{"formula": "a-In-Zn-O (cation ratio In:Zn = 5:1)", "case": "In atom (with a share of the trapped electrons; neighbours O at 2.04, 2.12 and 2.29 Å; nearest metal In at 3.03 Å; 1.57 Å from the defect) at an O vacancy (charge 0; the missing O was bonded to 3 In; nearest metals In at 1.6 Å, In at 1.9 Å, In at 2.1 Å, In at 3.6 Å and In at 3.6 Å)", "xc": "r2SCAN meta-GGA", "remark": "a learned potential made the glass", "gain ΔNs in sphere-integrated s-state occupation, referenced to the same atom in the defect-free system": 0.12}
{"formula": "N replacing O near the interface of an amorphous HfO2 layer on amorphous InGaZn4O7", "case": "d = 1.9 Å from interface 2 into a-InGaZn4O7, first shell 1 Ga / 1 In / 2 Zn", "xc": "HSE06 hybrid DFT", "remark": "one site in one model; a metastable level; the glass itself may hold the carrier; a nearby site is lower; a lower state of another sort isn't counted; includes a wider rearrangement of the stack; not converged with the cell's size; this method missed its lab check; includes rebonding", "vertical trap level ET − EV(a-InGaZn4O7) for charge +3 → +4 [eV]": 0.26, "reorganization energy in the final charge state, q = +3 → +4 [eV]": 1.58, "ΔQ (+4/+3) [amu^½ Å]": 6.7}
{"formula": "additional lithium atom in the amorphous Ti47N33O20 matrix", "case": "optimized from starting points in the largest free-volume pockets, avg. over sites", "xc": "RPBE on r2SCAN geometries", "remark": "the same calculation in r2SCAN missed its lab check; a learned potential made the glass; single hops understate the barrier to diffusion", "lowest single-hop migration barrier [eV]": 0.69, "E_sol at the TS of the minimum-barrier hop (vs. bulk Li) [eV]": 0.16}
{"formula": "H3PO4 attack on a Ga(NH2)2(NH3)-NHGa(NH2)2(NH3) cluster representing GaN with Ga–N bond rupture in aqueous medium", "case": "extra explicit waters: 3, etchant: 1 M, path: new group binds to the metal first", "xc": "ωB97M-V/SMD//B3LYP-D4", "remark": "this method missed its lab check; the metal has fewer neighbors than in many solids, so may react far more easily than its film; the metal may hold too few waters; ωB97M-V's barriers on metals are below measured ones; forms with a further bridge, which can be much lower, were left out", "overall free-energy barrier ΔG‡ (25 °C, largest climb from the reactants or any earlier minimum) [kJ/mol]": 42.0, "log10 of the pseudo-first-order Eyring rate constant per bond in s⁻¹ at 25 °C and 1 mol/L etchant": 5.4}
{"formula": "Ge dangling bond back-bonded to three Ge atoms near the SiO2/Ge(001) interface", "case": "1.1 Å into the Ge from interface 2, total charge 0, reaction: Ge• + HF → Ge-F + H", "xc": "RPBE", "remark": "one path at one site in one model; a route with other bond changes is lower; not checked against measurements", "forward barrier height [eV]": 2.32, "back-reaction barrier, Eb,rev [eV]": 0.24}
{"formula": "cobalt (Co)", "sg": "P6_3/mmc, no. 194", "case": "(6-1-50)-oriented surface, unreconstructed stepped surface, (10-10) terraces with closely spaced top two planes, PBEsol minimum-energy edge termination with 7-fold coordinated Co as its least coordinated atom", "xc": "LDA on rescaled PBEsol geometries", "remark": "not checked against measurements", "work function Φ [eV]": 5.0, "lab value": "Co (hcp, P63/mmc): work function 5 eV"}
{"formula": "initially clean (10-10) surface of GaN after 2.0 N per nm² have each been replaced by 3 Br", "case": "simulation cell with a 0.99 nm² cross-section parallel to the surface", "xc": "RPBE//r2SCAN+rVV10", "modification-induced vacuum level shift, measured against the potential deep inside the slab [eV]": 1.22}
{"formula": "β-Si3N4 (10-10) surface without adsorbates", "case": "C atom (in C2H5Zn; bonded to 3 H and C) of reacted ZnEt2 (split into C2H5Zn (on N) and C2H5 (on Si)), surface concentration Γ = 0.76 nm⁻²", "xc": "HSE06 ΔSCF on r2SCAN+rVV10 geometries", "remark": "not checked against measurements; other products may be lower", "C 1s binding energy shift vs. C bonded to 3 H and C in gas-phase DEZ [eV]": -0.48}
{"formula": "initially clean Si(100)-p(2×2) buckled-dimer surface with Cl at a coverage of 10.2 × 10¹⁴ cm⁻²", "case": "one impact of a neutral 15 eV Ar atom, normal incidence, aimed at a point 0.1 Å from the middle of the widest gap between the top atoms, trajectory passing 0.29 Å from Cl 1.1 Å below the top and 0.60 Å from Si 3.0 Å below the top, slab at 0 K, depth measured down from the host's highest atom, negative above it", "xc": "r2SCAN molecular dynamics", "remark": "one trajectory, not a mean", "instantaneous projectile kinetic energy (t = 1.3 fs) [eV]": 15.01, "instantaneous projectile kinetic energy (t = 8.9 fs) [eV]": 14.93, "instantaneous projectile kinetic energy (t = 16.7 fs) [eV]": 13.91, "instantaneous projectile kinetic energy (t = 25.2 fs) [eV]": 7.82, "instantaneous projectile kinetic energy (t = 29.7 fs) [eV]": 3.25, "instantaneous projectile kinetic energy (t = 53.5 fs) [eV]": 0.62}
{"formula": "amorphous In-Ga-Zn oxide (In:Ga:Zn = 2:3:1)", "case": "Ga atom (bonded to 4 O; 2.79 Å from the defect) at interstitial H (charge -1; as a hydroxyl; nearest metals Ga at 2.4 Å, Ga at 2.8 Å, Zn at 2.8 Å, In at 2.9 Å and In at 3.1 Å)", "xc": "r2SCAN meta-GGA", "remark": "such values missed their lab check; a learned potential made the glass; it may ionize in a larger cell; metals trap two of the electrons, and in HSE06 such forms are almost never as stable as charge +1; includes a lasting rearrangement of the glass; the sign means little, as η is near 1", "⁷¹Ga quadrupolar coupling constant C_Q [MHz]": 16.8, "asymmetry parameter of the nuclear quadrupole interaction": 0.96}
{"formula": "unsupported 6-cation-layer (111) slab cleaved from ferroelectric o-HfO2 (Pca21)", "case": "polar axis c, 1×2 cell, 2 OH⁻ on the positive face and 2 H⁺ on the negative face, doped with 1 Si for Hf per 90 Å² cell, dopants in the middle layers", "xc": "one-shot HSE06 on r2SCAN+rVV10 orbitals and geometries", "remark": "not checked against measurements; sensitive to the arrangement of H; the k-mesh can miss a band edge", "ionisation energy EI on the P+ side [eV]": 7.25, "VBM depth below the vacuum level of the negative polar face [eV]": 6.98, "electron affinity of the positive polar surface [eV]": 1.48, "depth of the conduction band minimum below the vacuum level of the negative polar face [eV]": 1.22, "calculated bandgap energy (counting any surface states) [eV]": 5.8}
{"formula": "monoclinic ZrO2", "sg": "P21/c", "case": "Si on Zr's site next to Si on Zr's site, charge +1, spin 1/2, about C1 symmetry, nucleus: Si with 6 O at 1.77 to 1.90 Å, part of the defect, 5.01 Å from the atom with the most spin", "xc": "DD-PBE0 on HSE06 geometries", "remark": "the isotropic part lacks core polarization", "isotropic ²⁹Si hyperfine parameter A_iso [MHz]": -0.23, "²⁹Si anisotropic HFCC A_aniso (A∥ = A_iso + 2A_aniso) [MHz]": -0.23}
{"formula": "thermal (non-plasma) ABC-type ALD of Pt onto Pt(111) with sequential Pt(CH3)2(cod), NH3 and H2 exposures in that order", "case": "doses: 10 Pa for 2 s then 100 Pa for 10 s then 100 Pa for 10 s, with 5 s purges, cod: 1,5-cyclooctadiene", "xc": "a mean-field microkinetic model on rev-vdW-DF2 (worse than guessing on published processes)", "remark": "this model missed its lab check; the precursor already loosens a ligand as it lands; the model has no sink for the precursor's carbon, so any that stays limits growth; no growth of Pt; that may be false, as this functional puts deposition too far uphill", "net number of Pt atoms deposited per unit area per cycle at 100 °C [atoms/nm²]": 0.00}
{"formula": "interstitial O in amorphous Ga-Zn oxide (Ga:Zn = 1:2)", "case": "at a site where it rests at charge 0 as a peroxide ion, with O bonded to Ga at 1.94 Å, Ga at 1.94 Å, and O bonded to Zn at 2.05 Å, Zn at 2.06 Å", "xc": "DD-PBE0", "remark": "a learned potential made the glass; not checked against measurements, and a related check on crystals missed; a single hole may be bound too weakly; one site in one model; a lower form exists; includes a lasting rearrangement of the glass", "correlation energy U [eV]": -0.64}
{"formula": "2H-molybdenum diselenide", "sg": "P6_3/mmc, no. 194", "case": "Cu_{Mo}, using elemental reference phases for the atomic chemical potentials", "xc": "rev-vdW-DF2 with HSE06 band edges", "remark": "not checked against measurements", "formation energy ΔEf with the Fermi level at the center of the bandgap [eV]": 4.63, "equilibrium charge state for a mid-gap Fermi level [e]": -1}
{"formula": "a-Ga-Zn-O (cation ratio Ga:Zn = 1:1)", "case": "O atom (neighbours Ga at 1.84 Å (which has 4 O), Ga at 1.86 Å (4 O), Zn at 1.95 Å (4 O)), non-defective cell, melt-quench realization 6, spectrum broadened by 1 eV, photon energies calibrated using the experimental ZnO peak", "xc": "LAK with a full core hole on r2SCAN geometries", "remark": "such values missed their lab check; a learned potential made the glass", "O K-edge XANES onset energy at σ = 0.25 Mb [eV]": 532.83, "center of gravity of the O K-edge absorption from 528 to 548 eV [eV]": 538.61, "photon energy of the 1st of 2 absorption maxima at the oxygen K edge [eV]": 537.1, "position of the 2nd of 2 oxygen K-edge absorption peaks [eV]": 543.8}